[Meep, on r²SCAN with the gap of HSE06] wurtzite-derived ZnSiN2: WGP extinction ratio at 193 nm = 7.2 dB, wire-grid polarizer transmittance at 193 nm = 48 %
[Meep, on r²SCAN+rVV10] NdZnBi2 [#129]: WGP extinction ratio at 193 nm = 10.6 dB, wire-grid polarizer transmittance at 193 nm = 27 %
[Meep, on r²SCAN with the gap of HSE06] CdGaBO4 [I-4]: WGP extinction ratio at 193 nm = 7.7 dB, wire-grid polarizer transmittance at 193 nm = 61 %
[Meep, on r²SCAN+U with the gap of HSE06] Lu2CuO4 [#139]: WGP extinction ratio at 193 nm = 5.7 dB, wire-grid polarizer transmittance at 193 nm = 68 %
[Meep, on r²SCAN] MnNi15Ge4 [#123]: WGP extinction ratio at 193 nm = 19.6 dB, wire-grid polarizer transmittance at 193 nm = 29 %
[Meep, on r²SCAN+rVV10 with the gap of HSE06] chalcopyrite AgGaSe2: WGP extinction ratio at 193 nm = 32.5 dB, wire-grid polarizer transmittance at 193 nm = 26 %
[Meep, on r²SCAN] Cu3Nb2O8 [#2], gap: own, wavelength: 193, period: 100, width: 30, height: 150: WGP extinction ratio at 193 nm = 25.9 dB, wire-grid polarizer transmittance at 193 nm = 33 %
[Meep, on PBEsol] Pd5GaP [#123], gap: HSE06, wavelength: 193, period: 100, width: 30, height: 150: WGP extinction ratio at 193 nm = 22.8 dB, wire-grid polarizer transmittance at 193 nm = 28 %